First-principles data

Calculations on LiSr2Si3 (space group Fddd) with r2SCAN yield a formation energy per atom of -0.51 eV per atom.
With r2SCAN+rVV10, we obtain for Ga2VO4 (space group Imma) a magnetization M of 0.00 Bohr magnetons per atom.
Calculations on In2Se5 (space group C2/m) with r2SCAN+rVV10 yield an elastic shear modulus of 13 GPa and a tensile modulus of 33 GPa.
With r2SCAN+U, we obtain for Mg2CoV2O8 (space group Cmce) a calculated energy gap of 2.77 eV.
With a fit to the RPA's screening (on r2SCAN's bands), we obtain for CaSnO3 (space group Pnma) a screening parameter μ of 1.44 Å⁻¹.
Calculations on Li2GeVO5 (space group P4/nmm) with r2SCAN yield a formation energy per atom of -2.31 eV per atom.
Calculations on the Mg interstitial in Bi2OS2 (space group P4/nmm) with the study of a defect (r2SCAN+rVV10, against HSE06's band edges, with one trapped carrier's self-interaction removed) yield a ΔEf of the defect at midgap under optimal growth conditions for its formation of 1.21 eV and a ΔEf of the interstitial (EF at mid-gap, μ of the pure element) of -2.41 eV.
With r2SCAN, we obtain for Dy2Co2Ga (space group Immm) (no spin) a crystal density of 9.55 g/cm³ and an electronic density of states at the Fermi level N(EF) of 0.877 per eV per atom.
Calculations on ordered Zr0.25Ti0.75N (space group Cmmm) with PBEsol yield a formation energy per atom of -1.88 eV per atom.
Calculations on a (20-1) slab of Hf4CuGe4 (space group C2/m) with r2SCAN yield a WF of 4.26 eV.
Calculations on a (010) slab of Sc5GeS5 (space group C2/m) with r2SCAN yield a WF of 3.74 eV.
With r2SCAN, we obtain for Ba3ZnGe2 (space group Pnma) a bulk modulus of 27 GPa.
With r2SCAN+rVV10, we obtain for MgZrN2 (space group R-3m) a bulk modulus of 193 GPa.
Calculations on BaPb(BO3)2 (space group R-3) with HSE06 yield a calculated energy gap of 3.69 eV.
Calculations on ordered Sn0.5Ge0.5O2 (space group I4_1md) with HSE06 yield a calculated smallest direct band-gap energy Eg,dir of 3.15 eV, a calculated band-gap energy (incl. SOC) of 3.16 eV, a crystal density of 6.63 g/cm³ and a formation energy with respect to competing phases of 50 meV/atom.
With r2SCAN, we obtain for a (30-31) slab of GdHg3 (space group P6_3/mmc) a WF of 3.82 eV.